First-principles data

With r²SCAN, we obtain for triclinic rubidium orthosilicate (Rb4SiO4) [P-1] a r²SCAN bandgap excluding SOC of 3.26 eV.
Calculations on orthorhombic CaAl2Si2O7(OH)2·H2O [Pna2_1] with r²SCAN yield a r²SCAN bandgap excluding SOC of 6.02 eV.
Calculations on tetragonal K2ReOBr5 [I4mm] with r²SCAN yield a r²SCAN bandgap excluding SOC of 1.03 eV.
Calculations on tetragonal SrCaMg2F8 [I-4] with r²SCAN yield a r²SCAN bandgap excluding SOC of 7.76 eV.
With r²SCAN, we obtain for CaAs2O6 [P-31m] a r²SCAN bandgap excluding SOC of 4.49 eV.
Calculations on triclinic C3H9N3O3 [P-1] with r²SCAN yield a r²SCAN bandgap excluding SOC of 4.15 eV.
Calculations on La2Pd2O5 [P42/m] with r²SCAN yield a r²SCAN bandgap excluding SOC of 1.47 eV.
With r²SCAN, we obtain for triclinic C12H11N3OS [P-1] a r²SCAN bandgap excluding SOC of 2.09 eV.
With r²SCAN, we obtain for tetragonal CsRbSrF4 [I4mm] a r²SCAN bandgap excluding SOC of 6.32 eV.
Calculations on Ag2Al2TeSe3 [C2] with r²SCAN yield a r²SCAN bandgap excluding SOC of 1.72 eV.
Calculations on triclinic As2Te3O11 [P-1] with r²SCAN yield a r²SCAN bandgap excluding SOC of 3.79 eV.
Calculations on triclinic K4U5O15(TeO3)2 [P-1] with r²SCAN yield a r²SCAN bandgap excluding SOC of 2.08 eV.